Calculated properties

compound  symmetry  system  functional  shortest Mg-Mg distance [Å]
Mg  P63/mmc  (01-12) surface, 16.9 Å slab, with a stepped cut in a cell of 3.17 × 15.06 Å, for the Mg atom 1.74 Å below the outermost atom  r2SCAN  3.111